Calculated properties

crystal & space group & case & functional & result \\
\hline
Sc2Se3 & Immm & on the lattice of Ag2Se3 & r²SCAN & average DOS within approximately ±0.2 eV of the Fermi level 0.641 states/eV per atom \\
RaAs$_{2}$O$_{6}$ & P$\bar{3}$1m & +2.4% uniaxial strain along [1-100], other dimensions held & r²SCAN & total energy per atom referenced to zero strain 5.647 meV atom⁻¹; longitudinal stress in uniaxial tension (+) or compression (−) 5.756 GPa \\